tetragonal ordered In0.5Al0.5P (space group P-4m2, No. 115), (001) plane strained biaxially by -0.5% / GGA-PBEsol (remark: without LO-TO splitting) / top optical phonon: 415 cm⁻¹
hafnium zirconium selenide (Hf2ZrSe6), ultrathin sheet / GGA-PBE / ionization potential: 5.4 eV
trigonal hafnium niobium carbide (Hf3Nb3C4) (space group P3m1, No. 156), P = 5 GPa / GGA-PBEsol / density of states within about 0.2 eV of the Fermi level: 0.487 states/eV per atom
tetragonal lanthanum iridium germanide (LaIrGe3) (space group I4mm, No. 107), P = 4 GPa / MACE-MPA-0 (machine-learned potential) (remark: without LO-TO splitting) / top optical phonon: 259 cm⁻¹
trigonal ScGe2GaS5 (space group P3m1, No. 156) / GGA-PBEsol (remark: doubtful: it includes the strain energy of another functional's geometry) / energy of formation: -0.9 eV per atom
cubic cobalt platinum carbide (Co3Pt3C) (space group Fd-3m, No. 227) / GGA-PBE / net moment: 0.8 μB per atom
orthorhombic Ga6P5As (space group C222, No. 21) / LDA / calculated smallest direct gap: 1.388 eV
cubic tungsten oxide (WO3) (space group Pm-3m, No. 221), (001) plane strained biaxially by -1% / PET-OMat-S (machine-learned potential) / energy relative to the unstrained cell: 5.747 meV/atom / mean in-plane stress, positive in tension: -6.575 GPa
WRuN2 (space group P63/mmc) / GGA-PBEsol / volume: 10 Å³ per atom
monoclinic cadmium tin sulfide (CdSn5S6) (space group Pm, No. 6), (010) plane strained biaxially by +0.75% / r²SCAN+rVV10 / lattice constant a: 5.998 Å / lattice constant b: 3.984 Å / lattice constant c: 12.17 Å / density: 5.196 g/cm³ / mean distance to the nearest neighbour: 2.619 Å / shortest distance from S to its first shell of neighbours: 2.561 Å
hexagonal In2PI (space group P-6m2, No. 187) / rev-vdW-DF2 (remark: doubtful) / mean electron mass: 1.62 electron masses
orthorhombic GeSb2Se2Te2 (space group Pmm2, No. 25) / GGA-PBE / lattice constant a: 5.871 Å / lattice constant b: 5.995 Å / lattice constant c: 12.20 Å / density: 5.641 g/cm³ / mean distance to the nearest neighbour: 2.751 Å
Ta2O5 (space group Pmmn) / MACE-MPA-0+D3(BJ) (machine-learned potential) / energy relative to the Pbam structure: -107.2 meV/atom
HgBa2CoO4 (space group P4/mmm) / RPBE / density of states within about 0.2 eV of the Fermi level: 0.325 states/eV per atom / spin polarisation near the Fermi level: -55.50 % / largest spin moment on one atom: 1.690 μB
rhombohedral In2NAs (space group R3m, No. 160), (11-20) plane strained biaxially by +1.5% / GGA-PBE / volume: 23 Å³ per atom
hexagonal TlAlCO (space group P63mc, No. 186) / MACE-MPA-0 (machine-learned potential) / lowest optical phonon at the zone centre (negative if imaginary): 34.99 cm⁻¹
tetragonal cesium lithium tin nitride (CsLiSnN2) (space group P-4m2, No. 115) / PBEsol+D3(BJ) / volume: 18 Å³ per atom
orthorhombic WTe3O12 (space group Pmm2, No. 25) / r²SCAN+rVV10 (remark: doubtful: it includes the strain energy of another functional's geometry) / energy of formation: -1.1 eV per atom
tetragonal ordered Ge0.8Sn0.2S0.6Te0.4 (space group I4mm, No. 107) / SevenNet-l3i5 (machine-learned potential) / volume: 25 Å³ per atom
cubic perovskite CaRuO3 / GGA-PBE (remark: doubtful) / net moment: 0.4 μB per atom
cubic tungsten sulfide (WS3) (space group Pm-3m, No. 221), (001) plane strained biaxially by +4.5%, remaining dimensions unchanged / r²SCAN / mean distance to the nearest neighbour: 2.386 Å / shortest distance from S to its first shell of neighbours: 2.333 Å / longest distance from S to its first shell of neighbours: 2.438 Å
Ga2TeSe (space group P-6m2) / PET-OMat-S+D3(BJ) (machine-learned potential) / energy of formation: -0.4 eV per atom
orthorhombic Sn2Si5Ge7 (space group Imm2, No. 44), Imm2 ordering, 48% unlike pairs / r²SCAN+rVV10 / volume: 23 Å³ per atom
Zr3W3Al2C4 (space group P3m1) / vdW-DF-cx / volume: 14 Å³ per atom